Calculated properties

Within r2SCAN with HSE06 band edges, F_{O} in tetragonal CaZrV2O8 (I-4m2) (crystallographic site 8i, (x, y, z) = (0.32, 0, 0.06)) (remark: further charges may be stable) is found to have a transition level above valence band (+1/0) of 3.02 eV and a transition level below conduction band (+1/0) of 0.96 eV. Within r2SCAN+rVV10, orthorhombic Mg2CdTeSe2(110) (Cmc21) (MgSe-terminated, with CdTe beneath, from the bulk band edges) is found to have an ionization energy of 6.31 eV. Sn_{Bi} in orthorhombic Ca2BiO2(AsO4) (Cmc21) was studied in r2SCAN with HSE06 band edges, where its unpaired electrons (charge +1) equals 0.00, its unpaired electrons (charge 0) equals 1 and its unpaired electrons (charge -1) equals 0.00. monoclinic La2Co2Ga2C(100) (C2/m) (terminated by a half-occupied layer of C, with La beneath) was studied in r²SCAN, where its work function equals 2.11 eV. Neutral V_{Ba} in monoclinic Ba5Si8O21 (C2/c) (Wyckoff site 8f, x = 0.11, y = 0.48, z = 0.44, Ba-rich chemical potential) was studied in r²SCAN, where its unrelaxed formation energy equals 12.46 eV and its change of net moment equals 2 μB. V_{Se} in trigonal selenium was studied in DD-RSH-CAM (remark: From another starting structure this defect rearranged the whole cell, so a lower form exists, its energies are upper limits, and its levels may be wrong), where its transition level above valence band (+2/+1) equals 0.09 eV, its transition level below conduction band (+2/+1) equals 1.53 eV, its transition level above valence band (-1/-2) equals 1.29 eV and its transition level below conduction band (-1/-2) equals 0.33 eV. Within DD-RSH-CAM, Pd_{i} in beta-silicon nitride (P63/m) is found to have a transition level above valence band (+2/+1) of 0.91 eV, a transition level below conduction band (+2/+1) of 6.00 eV, a transition level above valence band (+1/0) of 2.86 eV, a transition level below conduction band (+1/0) of 4.06 eV, a transition level above valence band (0/-1) of 6.07 eV and a transition level below conduction band (0/-1) of 0.85 eV. tetragonal Mn3Pt(112) (I4/mmm) (Mn3Pt-terminated, with Mn3Pt beneath) was studied in r²SCAN, where its work function equals 4.44 eV. Within HSE, Al_{Zn} in chalcopyrite zinc tin antimonide is found to have a transition level above valence band (+1/0) of 0.57 eV and a transition level below conduction band (+1/0) of 0.00 eV. Within r2SCAN with HSE06 band edges, B vacancy in LiGeBO4 (I-4) (remark: further charges may be stable) is found to have a unpaired electrons (charge +3) of 0.00, a unpaired electrons (charge +1) of 0.00, a unpaired electrons (charge 0) of 1, a unpaired electrons (charge -2) of 1 and a unpaired electrons (charge -3) of 0.00. triclinic Ta2VF12(001) (P-1) (F-terminated, with F, F and Ta beneath) was studied in r2SCAN+U+rVV10, where its moment within spheres of topmost atoms (V) equals 2.25 μB. Within HSE, tetragonal Sr3In2O6(103) (I4/mmm) (Sr-terminated, with 2 O beneath, from the bulk band edges) is found to have an electron affinity of 1.64 eV. Cs_{Cd} in orthorhombic Cs2CdSn3Se8 (P212121) (growth conditions most conducive to defect formation) was studied in r2SCAN+rVV10 with HSE06 band edges, where its formation energy with Fermi level in mid gap equals 2.25 eV. Within r²SCAN, half-Heusler TiPtGe(100) (F-43m) (terminated by a half-occupied layer of Pt, with TiGe beneath) is found to have a surface energy of 2.17 J/m². A random substitutional alloy of AgGa0.5Al0.5Se2 (I-42d) was studied in r²SCAN, where its mixing energy equals 0.8 meV/atom, its interaction parameter equals 0.013 eV per shared site, its density equals 5.27 g/cm³ and its volume above Vegard's law equals 0.0 %. Te_{Sb} in half-Heusler TbPtSb was studied in HSE (remark: further charges may be stable; 4f levels left out), where its transition level above valence band (+1/0) equals 0.81 eV and its transition level below conduction band (+1/0) equals 0.00 eV.